* Rh2AgZn3 [P4/mmm], (110) surface, 8.6 Å film: DFT-PBEsol specific surface energy 1.64 J/m^2
* ordered Ag2HgSi0.5Ge0.5STe3 [Cm]: DFT-r2SCAN hole effective mass mh* harmonically averaged over directions 0.181 m_0, mixing energy relative to Ag2HgGeSTe3 and Ag2HgSiSTe3 in the Cm structure 0.200 meV per atom
* YNi11Si [C2/m], neutral N interstitial, 26-atom cell, from the pure elements: DFT-PBEsol E_form -0.23 eV
* Co3Ni5Cu2 [P3m1]: PBEsol+DMFT maximum dynamically screened moment of a d shell in the paramagnetic state 0.965 μ_B, largest unscreened (instantaneous) d-shell local moment 1.663 μ_B